Calculated properties

| compound | space group | case | theory | mean distance to the nearest neighbour [Å] | shortest distance from Nb to its first shell of neighbours [Å] | longest distance from Nb to its first shell of neighbours [Å] |
|---|---|---|---|---|---|---|
| ordered Ta₀.₂₅Nb₀.₇₅N | P-6m2 | uniaxially strained by +1.6% along [11-20], zero transverse strain | PBE | 2.214 | 2.213 | 2.239 |